First-principles data

r²SCAN+rVV10 gives Sr and Ge co-doped wurtzite GaN (4.17% and 4.17% of cation sites, respectively) (stress-free, one quasi-random Ga44Sr2Ge2N48 cell) an average Born dynamical charge of Ga transverse to the c axis of 2.65 e, a mean Z*zz of Ga (z ∥ c) of 2.78 e, an average Born dynamical charge of Sr transverse to the c axis of 2.30 e, a mean Z*zz of Sr (z ∥ c) of 2.40 e, an average Born dynamical charge of Ge transverse to the c axis of 3.10 e and a mean Z*zz of Ge (z ∥ c) of 3.22 e.